cubic perovskite CsGeBr$_3$ was studied in HSE06@PBE, where its calculated lowest direct bandgap equals 1.287 eV.

BiVTe$_4$ (P2/m, no. 10) (biaxially strained by -2.4% in the (001) plane) was studied in PBE, where its average DOS within approximately ±0.2 eV of the Fermi level equals 0.529 states/eV per atom, its degree of spin polarisation around E$_F$ equals 34.91 % and its highest spin magnetic moment among all atomic sites equals 1.091 μB.

Within PBEsol, SrZrO$_3$ (Pm$\bar{3}$m, no. 221) (pressure: 20 GPa) is found to have a frequency of the lowest Γ-point optical mode (negative values denote imaginary frequencies) of -105.5 cm^-1.

Within GW (G₀W₀@PBE), MgZnTe2 (P-4m2) is found to have a calculated E$_g$ of 2.62 eV.

ordered Sr$_{0.5}$Ca$_{0.5}$TiO$_3$ (I$\bar{4}$2m, no. 121) was studied in PBE0, where its calculated E$_g$ equals 4.48 eV.

Within rSCAN, ordered GaP$_{0.25}$As$_{0.25}$Sb$_{0.5}$ (P3m1, no. 156) is found to have a volume per atom of 25.2 Å³ per atom.

ordered Sc$_2$Se$_{1.5}$Te$_{1.5}$ (C2, no. 5) ([010], [001] shear strain component = +1.2%) was studied in PBEsol, where its calculated lowest direct bandgap equals 0.718 eV.

Within r²SCAN, Ru$_4$Pt$_2$NiAl$_7$ (P4mm, no. 99) is found to have a volume per atom of 13.3 Å³ per atom.